DFT results

When aqueous [Cu(C2H7O7P2)(H2O)4]⁺ (octahedral, doublet, ligand bound by 1 alcohol OH and 1 phosphoryl O, protonated at coordinated alcohol O and phosphoryl O ×3; ligand, in any protonation state: 1-hydroxyethane-1,1-diphosphonate) is calculated with ωB97M-V/SMD//B3LYP-D4 with no outer waters, the Wiberg bond order from Cu to the ligand's phosphoryl O is 0.22, the Wiberg bond order from Cu to the ligand's alcohol OH is 0.05, the lowest Wiberg bond order from Cu to water is 0.07 and the highest Wiberg bond order from Cu to water is 0.19.

When [Cu(H$_2$PO$_4$)(H$_2$O)$_3$] dissolved in water (roughly tetrahedral, singlet, ligand bound by 1 phosphoryl O, protonated at phosphoryl O ×2; ligand, in any protonation state: phosphate) is calculated with ωB97M-V/SMD//B3LYP-D4 with no outer waters, the Wiberg bond order from Cu to the ligand's phosphoryl O is 0.17, the lowest Wiberg bond order from Cu to water is 0.06 and the highest Wiberg bond order from Cu to water is 0.15.

When [Cu(H$_2$P$_2$O$_7$)(H$_2$O)$_5$] dissolved in water (octahedral, doublet, ligand bound by 1 phosphoryl O, protonated at phosphoryl O ×2; ligand, in any protonation state: pyrophosphate) is calculated with ωB97M-V/SMD//B3LYP-D4 with no outer waters, the Wiberg bond order from Cu to the ligand's phosphoryl O is 0.22, the lowest Wiberg bond order from Cu to water is 0.06 and the highest Wiberg bond order from Cu to water is 0.18.